Formula  Symmetry  System  Method  Remark  Calculated energy gap [eV]  measured
nitronium nitrate (N2O5)  P63/mmc  at 1 GPa  HSE06+D3  -  3.05  -
Lu4ScGa5  P4/mmm, tetragonal  -  GGA-PBEsol  -  0.00  -
CeLi2Zn3  P6/mmm  -  GGA-PBEsol  -  0.00  -
Cd5Hg3Se6Te2  R3m  +0.75% uniaxial strain along [1-100]  vdW-DF-cx  -  0.00  -
Ag5Al2  I4/mmm, tetragonal  external pressure of 2.5 GPa  r²SCAN+SOC  -  0.00  -
Mg2AlNbO6  Fm-3m, cubic  -  r²SCAN  -  2.44  -
Nb5MoCo4  P4/mmm, tetragonal  in the Nb5MoRu4 lattice  r²SCAN  -  0.00  -
InScGe2O7  C2, monoclinic  ordered, space group C2, 100% unlike pairs  HSE  -  4.83  -
KLiHgAs  R3m, rhombohedral  -  HSE  -  0.00  -
Cs2AuSb  Cmcm  -  PBEsol+D3(BJ)  -  1.11  -
Ga4SbAs3  Cm, monoclinic  -  HSE  -  0.52  GaAs0.75Sb0.25 (alloy, F-43m): band gap 1.08 eV (film, 300 K, photoemission)
LaCr2SiGeC  P4mm, tetragonal  -  HSE  -  0.00  -
V3InN  Cmcm, orthorhombic  -  GGA-PBEsol  -  0.00  -
Cs2CuIrBr6  Fm-3m, cubic  in the Cs2CuIrCl6 lattice  r²SCAN  -  0.37  -
Mg2Ge2SbPAs2  P1, triclinic  in the Mg2Sn2SbPAs2 lattice  HSE  -  0.78  -
Fe2MnPt  Fm-3m, cubic  -  HSE  -  0.00  -
In4PAsSb2  I-42m, tetragonal  -  revPBE0  -  0.93  -
Ti5Mo3  P4/mmm, tetragonal  -  r²SCAN+rVV10  -  0.00  Ti0.625Mo0.375 (alloy, bcc, Im-3m): band gap 0 eV (a metal, no gap)
LiYbAg2Sb2  P-3m1, trigonal  under biaxial strain of -3% in the (0001) plane  HSE  -  0.00  -
LaMnSiN  P4/nmm, tetragonal  antiferromagnetic order between adjacent (001) planes  GGA-PBEsol  -  0.00  -
C4H6N4O3Se2  P-1, triclinic  -2.4% biaxial strain in (100), no Poisson relaxation  HISS  -  4.57  -
RuO4  C2/c, monoclinic  under biaxial strain of +2% in the (001) plane  HSE06+D3  -  3.90  -
NaRuS3  R-3, rhombohedral  -  HSE  -  0.00  -
Ge4Si7C  P3m1, trigonal  in the Sn4Si7C lattice  r²SCAN  -  0.00  -
2H-NbS2  P6_3/mmc, hexagonal  +1% [11-20] uniaxial strain  optB88-vdW  -  0.00  unstrained NbS2 (2H, P63/mmc): band gap 0 eV (a metal, no gap)
Ca2Ti2O5  P4/mmm, tetragonal  in the Sr2Ti2O5 lattice  LAK  -  0.00  -
Sn5STe4  R-3m, rhombohedral  external pressure of 8 GPa  r²SCAN  -  0.00  -
GeAs2Te4  R-3m  -  evGW0@r²SCAN  doubtful  0.23  -
BeCd2Te3  Cmc2_1, orthorhombic  in the BeHg2Te3 lattice  HSE  -  2.23  -
Au3CuS2  I4_1/amd, tetragonal  -  HSE12s  -  1.10  -
Na3RuF7  Cm, monoclinic  in the Ag3RuF7 lattice  GGA-PBEsol  -  0.00  -
Y2TaN3O  Immm, orthorhombic  -  r²SCAN+D3(BJ)  -  0.56  -